Simulation summary

SCAN gives the (110) face of aluminum antimonide (11.0-Å-thick slab) an electron affinity of 4.3 eV. When it is measured, the electron affinity is 3.65 eV (single crystal, (110) face, photoelectric threshold minus gap).